Calculated properties

compound  system  theory  remark  segregation energy from the film's middle (negative if favorable) [eV per Y]
freestanding (001)-oriented HfO2 thin film 6 cation layers thick, cut from the ferroelectric orthorhombic Pca2_1 phase  polar axis c, 1×2 cell, with 2 × (OH⁻ added on the positive face and H⁺ added on the negative face), doped with 1 Y for Hf and 1 interstitial H per 52 Å² cell, dopants in the outermost cation layer at the polarization's positive face  r2SCAN on r2SCAN+rVV10 geometries  the same calculation in r2SCAN+rVV10 missed its lab check; includes a lasting rearrangement of the host with the dopants in the middle  -1.274